DFT results

## perovskite barium tin oxide
HSE06 results
calculated energy band gap: 2.46 eV
expt.: band gap = 3.1 eV (perovskite)

## Ge2SiN4 (Cc), -2% uniaxial strain along [010]
r2SCAN results
electron effective mass: 0.31 m0

## otavite (cadmium carbonate), +1.5% biaxial strain in the (0001) plane
RPBE results
reciprocal of the direction-averaged inverse hole effective mass: 2.012 m0
total energy per atom referenced to zero strain: 2.483 meV atom⁻¹
average in-plane stress (tensile positive): 2.087 GPa

## PrAlSn (I41md), -3% biaxial strain in the (001) plane
PBE results
magnetization M: 0.82 μB per atom